Computed values

We ran DFT-r2SCAN on a neutral vacant Cr site in orthorhombic Cr3Rh5 (Amm2) (Cr-rich) and found that its defect formation energy is 2.09 eV.
When a neutral O vacancy in BaSiTeO6 (P312) (O-rich) is calculated with DFT-r2SCAN, the defect formation energy is 2.79 eV.
When a neutral Al vacancy in Zr5Al2C3 (R-3m) (Al-rich) is calculated with DFT-r2SCAN, the defect formation energy is 2.31 eV.
We ran DFT-r2SCAN on a neutral vacant O site in rhombohedral CoMnO3 (R-3) (O-rich) and found that its defect formation energy is 3.79 eV.
When a neutral N vacancy in Ca4GeN4 (P21/c) (N-rich) is calculated with DFT-r2SCAN, the defect formation energy is 2.44 eV.
We ran DFT-r2SCAN on a neutral O vacancy in La2W19O57 (P-1) (O-rich) and found that its defect formation energy is 3.72 eV.
When a neutral vacant N site in hexagonal Ti2GaN (P63/mmc) (N-rich) is calculated with DFT-r2SCAN, the defect formation energy is 5.06 eV.
We ran DFT-r2SCAN on a neutral vacant Te site in trigonal NaGeSbTe3 (P3m1) (Te-rich) and found that its defect formation energy is 1.73 eV.